Calculated properties

* gas-phase dissociative electron attachment e⁻ + SiI(OMe) → Si(OMe) + I⁻: PBE0-D3(BJ)//ωB97X-D3(BJ) (remark: not checked against measurements) thermochemical onset at 0 K 0.22 eV
* gas-phase dissociative electron attachment e⁻ + SnMe3 → SnMe2 + CH3⁻: PBE0-D3(BJ)//ωB97X-D3(BJ) (remark: not checked against measurements) thermochemical onset at 0 K 1.76 eV
* gas-phase dissociative electron attachment e⁻ + Sn(allyl)Cl3 → Sn(allyl)Cl2 + Cl⁻: B2GP-PLYP-D3(BJ)//ωB97X-D3(BJ) (remark: not checked against measurements) thermochemical onset at 0 K 0.03 eV
* dissociative ionization of gas-phase OsOCl3 by electron impact to give OsOCl2⁺ + Cl + 2e⁻: ωB97M-V//ωB97X-D3(BJ) (remark: not checked against measurements) thermochemical onset at 0 K 11.74 eV
* dissociative attachment of an electron to an isolated W(OH) molecule yielding OH⁻ and atomic W: r2SCAN-D4//ωB97X-D3(BJ) (remark: not checked against measurements; includes a large, rough spin-orbit shift; a ground state's spin is unsure) thermochemical onset at 0 K 2.41 eV
* dissociative ionization of gaseous LaCl3(C2H4) to LaCl3⁺ + C2H4 + 2e⁻ by electron impact: ωB97M-V//ωB97X-D3(BJ) (remark: not checked against measurements) thermochemical onset at 0 K 10.80 eV
* gas-phase dissociative ionization e⁻ + TaF5(SMe2) → TaF5⁺ + Me2S + 2 e⁻: PBE0-D3(BJ)//ωB97X-D3(BJ) (remark: not checked against measurements) thermochemical onset at 0 K 14.23 eV
* the gas-phase dissociative electron attachment e⁻ + ZrClI → ZrCl⁻ + I: B2GP-PLYP-D3(BJ)//ωB97X-D3(BJ) (remark: not checked against measurements; spin-contaminated) thermochemical onset at 0 K 3.01 eV
* gas-phase dissociative ionization e⁻ + TeH(NHMe) → TeH + NHMe⁺ (rearranged) + 2 e⁻: B2GP-PLYP-D3(BJ)//ωB97X-D3(BJ) (remark: not checked against measurements) thermochemical onset at 0 K 7.81 eV
* dissociative attachment process e + RuH(CO)4 → H + Ru(CO)4⁻ in the gas phase: PBE0-D3(BJ)//ωB97X-D3(BJ) (remark: not checked against measurements) thermochemical onset at 0 K 0.36 eV
* the gas-phase ion-pair formation e⁻ + MoO2Cl(NH2) → MoO2(NH2)⁺ + Cl⁻ + e⁻: r2SCAN-D4//ωB97X-D3(BJ) (remark: not checked against measurements) thermochemical onset at 0 K 9.29 eV
* the gas-phase ion-pair formation e⁻ + MeCHO → CH2CHO⁺ (rearranged) + H⁻ + e⁻, parent molecule: acetaldehyde: PBE0-D3(BJ)//ωB97X-D3(BJ) (remark: not checked against measurements) thermochemical onset at 0 K 12.49 eV